Calculated properties

compound & symmetry & case & theory & remark & result \\
\hline
Nb5Si3 & I4/mcm & -3.6% biaxial strain in the (110) plane & MACE-MPA-0 (machine-learned potential) & - & E(ε) − E(0) 61.98 meV atom⁻¹; mean biaxial stress (tension positive) -17.78 GPa \\
magnesium lead phosphide (MgPbP$_{2}$) & I$\bar{4}$2d, no. 122 & +0.8% uniaxial strain along [001] & DFT-PBEsol & - & hole effective mass (harmonic mean over directions) 0.142 m0; median ħω of optical transitions 2.587 eV; E(ε) − E(0) 0.200 meV atom⁻¹; σ (uniaxial, tension positive) 0.316 GPa \\
strontium orthosilicate (Sr$_{2}$SiO$_{4}$) & I4/mmm, no. 139 & - & DFT (r2SCAN) & - & B$_{0}$ 141 GPa \\
Fe2Si2U & I4/mmm & +2.25% biaxial strain in the (001) plane, other dimensions held & TM & - & net magnetization 0.3 μB per atom \\
InGa$_{3}$PAs$_{2}$Sb & P1, no. 1 & - & HSE12s & - & calculated band-gap energy 1.0 eV \\
arsenic(III) chloride (AsCl$_{3}$) & R$\bar{3}$, no. 148 & at 8 GPa & GW (G₀W₀@PBE) & - & calculated minimum direct energy gap 4.846 eV \\
chromium copper germanide (Cr$_{2}$Cu$_{3}$Ge) & P6$_{3}$/mmc, no. 194 & - & OFR2 & not the ground state & DOS within ~0.4 eV of E$_{F}$ 0.640 states/eV per atom; spin polarization P close to the Fermi level 30.74 %; highest spin magnetic moment among all atomic sites 3.608 Bohr magnetons \\
potassium tantalum niobium nitride (K$_{4}$TaNb$_{3}$N$_{8}$) & P$\bar{4}$, no. 81 & - & DFT-PBEsol & - & volume 18 Å3/atom \\